Calculated properties

crystal, case, method, remark, result
H adatom on the Ir(111) surface with an initial CH areal density of 7.8 nm⁻², simulation cell of 1.03 nm² in the surface plane, r2SCAN+rVV10//rev-vdW-DF2, the same calculation in rev-vdW-DF2 missed its lab check on clean surfaces, formation energy relative to H2(g) -0.46 eV; change in adsorption energy relative to the clean surface (positive = weaker binding) 0.16 eV
gaseous POF2, name: difluorooxophosphorus, ωB97M-V without VV10//ωB97X-D3(BJ), -, permanent dipole moment 1.89 D
amorphous In-Ga-Zn oxide (In:Ga:Zn = 4:1:1), "O atom (bonded to 3 In and 1 Ga; to 2 In and 1 Ga without the defect; 2.59 Å from the defect) at interstitial H (charge -1; as H on metal; nearest metals In at 1.9 Å, In at 2.0 Å, Ga at 2.8 Å, In at 3.0 Å and In at 3.1 Å)", r²SCAN, "not checked against measurements; a learned potential made the glass; usually not the lowest form at this charge; without the cell's charged background, about 0.2 eV higher per unit of positive charge; with the core hole its sign may differ", initial-state chemical shift of the O 1s binding energy from its mean in the defect-free film -0.04 eV; defect-induced initial-state shift in the O 1s binding energy of the same atom -0.18 eV
elementary step cyclo[CH(SiH3)CHCHCHCH]_ads → cyclo[CH(SiH2)CHCHCHCH]_ads + H_ads at the Si-terminated Mo3Si(110) surface, -, rev-vdW-DF2, this method missed its lab check; the top lies below the separated reactants or products, "activation energy from the adsorbed reactant 0.12 eV; E_a,app (from the gas-phase reactant) -1.91 eV"
the reactant complex of the gas-phase reaction HfCpCl3 + HOSiH2OSiH2OH → Hf(OSiH2OSiH2OH)CpCl2 + HCl, singlet; path: proton relay through the neighboring OH; second reactant: a molecular model of a pair of neighbouring silanols; surface modeled: silica, ωB97X-D3(BJ), -, H–Cl Mayer BO (bond made in the reaction) 0.03; d(H–O) for the bond formed by the reaction 3.00 Å; H–O Mayer BO (bond made in the reaction) 0.00
gas-phase reaction Al(iPr-amd)I2 → Al(iPr-amd)I + I, "iPr-amd: N,N'-diisopropylacetamidinate", ωB97M-V//PBE0-D3(BJ), not checked against measurements, "heat of reaction, ΔH, at 298 K 366.3 kJ/mol"
shorted capacitor of monoclinic (P21/c) ZrO2 (001) between Ti-ended TiN(111) electrodes, "8 cation planes thick, clamped to the polar phase's lattice, twofold axis a along the polar phase's long axis, rock-salt TiN strained to fit the film, abrupt single-domain model", LDA on r2SCAN+rVV10 geometries, the same calculation in HSE06 missed its lab check, average electron Schottky barrier of the top and bottom interfaces 0.30 eV; Φ_Bp (mean of top and bottom interfaces) 3.36 eV
graphite(0001), "one impact of a neutral 36 eV Ar atom, incident along the normal, on a line that passes 0.08 Å from C at the top and 1.36 Å from C at the top, slab at 0 K", r2SCAN molecular dynamics, "one trajectory, not a mean", "kinetic energy of the remaining atoms at the end of the simulation (176 fs) 11.38 eV; increase in potential energy at the end of the 176 fs run 9.98 eV; energy transferred to the surrounding solid, modelled by damping, over the full 176 fs trajectory 5.38 eV"
substitutional Al on the Ir site at the 52.2° Σ75 (3 -4 0)/(2 -11 10) asymmetric grain boundary in CsCl-type IrAl, "energetically preferred among the arrangements tried, N_antisite/A = 2.98 nm⁻²", GGA-PBEsol, not checked against measurements; a lower structure may exist, per-antisite average segregation energy relative to a bulk IrAl substitutional site (negative values favour segregation) -2.31 eV
gaseous TiO(OH)⁻, "triplet, anion of: hydroxooxotitanium", r2SCAN-D4//ωB97X-D3(BJ), "the singlet is spin-contaminated, so the true gap may differ much; a ground state's spin is unsure", singlet–triplet electronic energy gap (E_S − E_T) 0.01 eV
gas-phase reaction SnH3(iPr) → SnH2 + C3H8, -, ωB97M(2)//PBE0-D3(BJ), not checked against measurements, single-step enthalpy barrier at 298 K 221.9 kJ/mol
the gas-phase dissociative ionization e⁻ + GeCl3(OtBu) → GeCl3 + OtBu⁺ (rearranged) + 2 e⁻, -, r2SCAN-D4//ωB97X-D3(BJ), not checked against measurements, thermodynamic threshold (T = 0 K) 9.35 eV
an adlayer of atomic C on Si-terminated NbSi2(10-12), 1.53 nm² cell, optB88-vdW//rev-vdW-DF2, not checked against measurements; the surface itself rearranges; at best metastable in rev-vdW-DF2, "adsorbate formation energy averaged over the layer, 5.9 nm⁻², with chemical potentials set by CH4(g) and H2(g) 2.06 eV; adsorbate formation energy averaged over the layer, 8.5 nm⁻², with chemical potentials set by CH4(g) and H2(g) 2.11 eV"
beta-Si3N4, "N vacancy (V_N), charge -2, spin 1/2, on the N site with 3 Si at a mean 1.74 Å, about Cs symmetry, nucleus: Si with 3 N at 1.83 to 1.91 Å and 2 Si at 2.47 Å, with the most spin", r2SCAN on HSE06 geometries, -, net unpaired spin inside the atomic Voronoi polyhedron 0.240 electrons
S in place of one Ir atom 3.5 Å below the Si-terminated IrSi(011) surface, axes b < a < c, BEEF-vdW on rescaled rev-vdW-DF2 geometries, "the same calculation in rev-vdW-DF2 missed its lab check on pure metals; a whole plane shifted sideways, so it may depend on the slab's size", "incorporation energy of S in place of Ir (vs. gaseous H2S less H2 for S, crystalline Ir for the removed atom) 2.27 eV"
"amorphous mixed oxide of indium, gallium and zinc in the atomic proportions 1:3:2", "O atom (bonded to 2 Ga and 1 Zn; 3.73 Å from the defect) at an O vacancy holding one H (charge -1; as H on metal; the missing O was bonded to 1 Ga and 3 Zn; nearest metals Ga at 1.6 Å, Zn at 1.6 Å, Ga at 2.0 Å, Ga at 3.2 Å and Ga at 3.3 Å)", LAK on r2SCAN geometries, "such values missed their lab check; a learned potential made the glass; it may ionize in a larger cell; metals trap two of the electrons, and in HSE06 such forms are almost never as stable as charge +1", ¹⁷O NMR quadrupolar coupling parameter C_Q 4.87 MHz